According to DD-RSH-CAM, Rb3LaCl6 (C2/m) has a computed energy gap of 8.80 eV.

According to r2SCAN meta-GGA, MoAgZn2 (P4/mmm) has a computed energy gap of 0.00 eV.

At the r2SCANh+SOC level, C7Si (R3m) shows a computed energy gap of 2.07 eV.

As measured, CaO (Fm-3m) has a band gap of 6.9 eV (direct, from optical data). According to HSE06 hybrid DFT, burnt lime (P42/mnm) has a computed energy gap of 4.47 eV.